1. bare (100) face of TiN, tricarbonyl(cycloheptatriene)molybdenum adsorbed on a full inhibitor layer of acetylacetone (enol) (bound by Hacac → C5H7O2* + ½ H2; 3.4 per nm²), less one molecule per cell,, 1.78 nm² cell: rev-vdW-DF2//r²SCAN+rVV10 (remark: not checked against measurements) molecular adsorption energy (negative if bound) -0.25 eV
2. α-cristobalite SiO2(101) with 4.9 OCH3 per nm², MoOCl4 adsorbed, 1.63 nm² cell: HSE06-D3(BJ)//r²SCAN+rVV10 (remark: not checked against measurements) molecular adsorption energy (negative if bound) -0.75 eV
3. bare Ru(0001) surface, (1,3-cyclohexadiene)(methylcyclopentadienyl)iridium adsorbed, 1.01 nm² cell: RPBE//r²SCAN+rVV10 (remark: not checked against measurements; crowded by its periodic images; the adsorbed molecule has a nearly broken bond) molecular adsorption energy (negative if bound) 0.13 eV
4. bare Cu(111) surface, tetrakis(dimethylamido)hafnium adsorbed on a full inhibitor layer of butanoic acid (bound by nPrCOOH → C4H7O2* + ½ H2; 6.1 per nm²), less one molecule per cell,, 1.48 nm² cell: r²SCAN+rVV10 (remark: not checked against measurements) molecular adsorption energy (negative if bound) -0.62 eV
5. a-MoO$_{3}$ surface (4.1 OH nm⁻²) representing the native oxide of molybdenum, tetrakis(dimethylamido)hafnium adsorbed on a full inhibitor layer of 3-hexyne (bound by hexyne + H* → C6H11*; 2.7 per nm²), 1.46 nm² cell: rev-vdW-DF2//r²SCAN+rVV10 (remark: not checked against measurements; one patch of a glass that a learned potential made) molecular adsorption energy (negative if bound) -0.54 eV
6. bare W(110), tetrakis(ethylmethylamido)hafnium adsorbed on a full inhibitor layer of butanethiol (bound by BuSH → C4H9S* + ½ H2; 6.1 per nm²), less one molecule per cell,, 1.48 nm² cell: rev-vdW-DF2//r²SCAN+rVV10 (remark: not checked against measurements; the reference layer relaxed to a lower form) molecular adsorption energy (negative if bound) -0.62 eV
7. bare Mo(110) surface, MoF6 adsorbed on a full inhibitor layer of (dimethylamino)trimethylsilane (bound by SiMe3(NMe2) → SiC5H14N* + ½ H2; 2.0 per nm²), less one molecule per cell,, 1.54 nm² cell: r²SCAN+rVV10 (remark: not checked against measurements) molecular adsorption energy (negative if bound) -4.02 eV
8. amorphous HfO$_{2}$ film surface with an areal OH density of 6.7/nm², (cyclopentadienyl)tris(dimethylamido)hafnium adsorbed on a full inhibitor layer of 1-octanethiol (bound by OctSH + OH* → C8H17S* + H2O; 4.2 per nm²), 1.19 nm² cell: rev-vdW-DF2//r²SCAN+rVV10 (remark: not checked against measurements; one patch of a glass that a learned potential made) molecular adsorption energy (negative if bound) -0.64 eV
9. wurtzite CoO(0001) with 5.7 bridging OH per nm² (a model of cobalt's native oxide), bis(ethylcyclopentadienyl)ruthenium adsorbed on a full inhibitor layer of 3-hexyne (bound by hexyne + H* → C6H11*; 2.8 per nm²), 1.40 nm² cell: HSE06-D3(BJ)//r²SCAN+rVV10 (remark: not checked against measurements) molecular adsorption energy (negative if bound) -0.65 eV
10. bare Rh(111), tetrakis(dimethylamido)hafnium adsorbed on a full inhibitor layer of (dimethylamino)trimethylsilane (bound by SiMe3(NMe2) → SiC5H14N* + ½ H2; 2.0 per nm²), 0.99 nm² cell: rev-vdW-DF2//r²SCAN+rVV10 (remark: not checked against measurements; its electronic state is in doubt; r2SCAN+rVV10's magnetism here may be an artefact) molecular adsorption energy (negative if bound) -0.86 eV
11. wurtzite-phase ZnO(0001) hydroxylated to a coverage of 5.6 bridge-bonded OH per nm², HfCl4 adsorbed on a full inhibitor layer of (dimethylamino)trimethylsilane (bound by SiMe3(NMe2) + H* → SiC3H9* + C2H7N; 2.8 per nm²), less one molecule per cell,, 1.44 nm² cell: r²SCAN+rVV10 (remark: not checked against measurements; includes a rearrangement of the surface; the polar slab has an unscreened field) molecular adsorption energy (negative if bound) -3.58 eV
12. amorphous WO$_{3}$ slab with a surface OH density of 4.1 per nm², modeling the native oxide on tungsten, tetrakis(dimethylamido)hafnium adsorbed on a full inhibitor layer of 3-hexyne (bound by hexyne + H* → C6H11*; 2.7 per nm²), 1.46 nm² cell: r²SCAN+rVV10 (remark: not checked against measurements; a structure isn't fully relaxed; one patch of a glass that a learned potential made) molecular adsorption energy (negative if bound) -0.75 eV
13. amorphous Al$_{2}$O$_{3}$ with adsorbed O-Ru(C$_{6}$H$_{6}$)(chd·H)* (OH density 7.2 per nm²) from the addition of Ru(C$_{6}$H$_{6}$)(chd) to O-H* with no gas-phase byproduct, H2 adsorbed, 1.11 nm² cell: ωB97M-V//r²SCAN+rVV10 (remark: not checked against measurements; one patch of a glass that a learned potential made; the slab has a lower form) molecular adsorption energy (negative if bound) -0.13 eV
14. 4H-SiC(0001), with one OH on each top Si atom, tetrakis(ethylmethylamido)hafnium adsorbed, 1.80 nm² cell: optB88-vdW//r²SCAN+rVV10 (remark: not checked against measurements; on the hexagonally stacked one of this polytype's two terraces) molecular adsorption energy (negative if bound) -1.05 eV